First-principles data

1. barium metaantimonate (P-31m), neutral point defect Sb<sub>i</sub>, 27-atom supercell, elemental reference states: GGA-PBEsol E<sub>form</sub> 4.39 eV